[r²SCAN] In2GaAlP4 (Pc) (remark: without LO-TO splitting): highest optical phonon frequency at Γ = 430 cm^-1
[r²SCAN] LuFe₄P₁₂ (Im-3, No. 204): atomic volume = 13.6 Å3/atom
[r²SCAN] TiIrGa (F-43m): magnetic moment = 0.43 μB per atom
[linear response in PBEsol] Ac₃Th (P4/mmm, No. 123): electron-phonon coupling constant λ = 1.28
[HSE] KLaCd2O4 (P-3m1): calculated E_g^dir = 2.58 eV
[HSE06 with spin-orbit coupling] Ba₂BiF₄ (R3m, No. 160): HSE06 spin splitting at the conduction band minimum = 0.000 meV, Rashba spin-orbit coupling parameter at the bottom of the conduction band in HSE06 = 0.00 eV Å
[r2SCAN+rVV10] EuCl2 (Pnma): ΔH_f = -2.84 eV/atom; vs lab value: formation enthalpy -195.8 kcal/mol (298 K, solution calorimetry)
[r²SCAN] LiZnSbO₄ (Imma, No. 74): calculated band gap = 2.21 eV
[r²SCAN] LiBe₂F₅ (C2, No. 5): magnetic moment = 0.00 μB per atom
[r2SCAN+U] orthorhombic perovskite CaTiO₃: ΔH_f = -3.46 eV/atom; vs lab value: formation enthalpy -397 kcal/mol, or -3.44 eV/atom (perovskite, 298 K)
[r2SCAN+rVV10] Sc₂CI₂ (R-3m, No. 166): ΔH_f = -1.10 eV/atom
[Boltzmann equation in PET-MAD, on a structure that the potential relaxed and DFT didn't] RbTaP₂O₈ (R-3, No. 148), temperature: 300: average lattice thermal conductivity at 300 K from the Boltzmann transport equation with a machine-learned potential = 1.41 W/mK, MLIP-BTE lattice thermal conductivity κ_L in the best-conducting direction at 300 K = 1.80 W/mK, lattice thermal conductivity along the least conductive direction at 300 K (BTE, machine-learned potential) = 0.63 W/mK, κ_ph anisotropy ratio (max/min, 300 K, MLFF + BTE) = 2.84, direction-averaged LTC in the isotopically pure limit at 300 K (MLP-based phonon BTE) = 1.42 W/mK, average phonon broadening relative to mode frequency at 300 K from the BTE with a machine-learning force field = 4.3 %
[r²SCAN] MgAg₂Sb (Cmcm, No. 63): ΔH_f = -0.17 eV/atom
[r²SCAN] AgCa₂YS₄ (Cmmm, No. 65): D_calc = 3.76 g/cm³, decomposition energy (negative if stable) = 17 meV atom⁻¹, crystal binding energy relative to isolated atoms = 4.87 eV/atom
[r2SCANh] Ba₂NH (P-3m1, No. 164): magnetic moment = 0.00 μB per atom
[r2SCAN+rVV10] Ba₄Bi₃ (I-43d, No. 220): magnetic moment = 0.00 μB per atom
[HSE06 with spin-orbit coupling] NbSe₂I₂ (C2/m, No. 12): calculated band gap = 1.65 eV
[r2SCAN, of the electrons alone] Zr(CN₂)₂ (Pbcn, No. 60): birefringence Δn = 0.792, refraction index = 2.155
[r²SCAN] Y2Pt2In (P4/mbm): ΔH_f = -1.19 eV/atom
[r2SCAN+rVV10] HfTa₂Te₂ (I4mm, No. 107): magnetic moment = 0.00 μB per atom
[anisotropic Eliashberg theory in PBEsol] La₂Cu₂In (P4/mbm, No. 127): superconducting transition temperature from anisotropic Eliashberg theory = 1.5 K
[r2SCAN+rVV10] MgMoSi₂ (P4/mmm, No. 123): ΔH_f = -0.26 eV/atom
[isotropic Eliashberg theory in PBEsol] Lu₂Au₃Hg (P4mm, No. 99): superconducting T_c within the isotropic approximation to Eliashberg theory = 0.0 K
[the Wannier-Mott model (on r2SCAN's masses and permittivity)] Cu2GaAlTe4 (I-4): exciton Bohr radius (Wannier-Mott model) = 64.2 Å, E_b (Wannier-Mott) = 0.011 eV
[r2SCAN, from the optical spectrum] Ta₂Se (P4/nmm, No. 129): free-carrier plasma frequency ω_p = 2.71 eV
[r2SCAN+rVV10] LiZr3SbTe3 (P21/m): ΔH_f = -0.96 eV/atom
[r²SCAN] NaBaSiP₂ (Fmmm, No. 69): atomic volume = 26.0 Å3/atom
[PBEsol, Reuss's bound at 300 K] HoPd₅Ge₃ (Amm2, No. 38): Reuss-averaged bulk modulus at 300 K (PBEsol) = 143.5 GPa
[HSE06+D3] GaAlSe₃ (Cmc2₁, No. 36): calculated E_g^dir = 2.68 eV, D_calc = 5.08 g/cm³, decomposition energy (negative if stable) = -1 meV atom⁻¹
[a calculation of effective masses (r2SCAN on HSE06's structure, without spin-orbit coupling)] GaAlN2 (P3m1): hole effective mass in the lightest direction = 1.35 m0, m_h* along the heaviest direction = 3.31 m0, separation ΔE between the top valence band and the next lower band at the hole band edge = 0.00 eV, closest approach in energy of the next band to the lowest conduction band in the vicinity of the CBM = 2.75 eV, minimum energy spacing between the highest and second-highest valence bands near the band edge = 0.00 eV
[r²SCAN] Ba₄Mg₃Sn₂₀ (R3m, No. 160): magnetic moment = 0.00 μB per atom
[r²SCAN] Sc3WC4 (I4/mmm): atomic volume = 11.7 Å3/atom